## TlKF4 [I41/a]
r²SCAN results
calculated density: 5.62 g/cm^3
energy above the convex hull of competing phases: 52 meV/atom
cohesion energy: 3.44 eV/atom
experiment: TlKF4 (P31): density = 5.65 g/cm³ (measured density)

## Mn2CuTlTe4 [Imma]
r²SCAN+rVV10 results
E_f: -0.3 eV/atom

## Bi4Cd3K2 [Cmce]
r²SCAN+rVV10 results
mean atomic volume: 31 Å³/atom

## Hg4Pt [Im-3m]
GGA-PBE results
calculated density: 12.85 g/cm^3
energy above the convex hull of competing phases: -80 meV/atom
cohesion energy: 1.37 eV/atom
electronic DOS g(EF): 0.21 per eV per atom

## Li6Tl2Pb [Cmmm], no spin
r²SCAN results
mean atomic volume: 20 Å³/atom

## NaTi2VSe4 [P-3m1], element: Na
r²SCAN+rVV10 results
energy relative to competing phases after complete removal of sodium: 85 meV/atom

## europium oxysulfate [C2/c]
r²SCAN results
remark: the magnetic order is undecided
maximum local magnetic moment: 5.98 μ_B
saturation magnetization: 1.25 T
magnitude of the spin polarisation of the Fermi-level density of states: 100 %
magnetic energy difference ΔE = E_other − EFM (lowest-energy other order): 0.0 meV per magnetic atom

## Lu4BC5 [P4/mmm]
r²SCAN results
total magnetic moment per atom: 0.0 Bohr magnetons per atom

## TiYLa2O6 [P21/c]
r²SCAN results
E_f: -3.6 eV/atom

## PdMg2 [Fm-3m]
GGA-PBE results
compression modulus: 57 GPa

## silicon disulfide [P21/c]
rev-vdW-DF2 results
calculated density: 2.24 g/cm^3
energy above the convex hull of competing phases: -412 meV/atom
experiment: SiS2 (Ibam): density = 2020 kg/m³, or 2.02 g/cm³ (298 K)

## Nb2SrBa3O9 [P-3m1]
r²SCAN results
G: 56 GPa
modulus of elasticity: 141 GPa